amorphous SiO2 surface bearing 4.1 OH groups per nm², bis(cyclopentadienyl)ruthenium adsorbed, 1.45 nm² surface unit cell, gas-phase pressure of 10 Pa / transition-state theory on rev-vdW-DF2//r2SCAN+rVV10 (remark: not checked against measurements; one patch of a glass that a learned potential made; the slab has a lower form) / base-10 logarithm of the equilibrium fractional coverage of the intact adsorbate at 250 °C, without reactions -4.7